[DD-RSH-CAM] aluminum arsenide, hydrogen atom occupying an arsenic lattice site (HAs): nearest-neighbour H–Al distance, charge state -2 = 1.61 Å, off-center distance of the H dopant, charge state -2 = 1.08 Å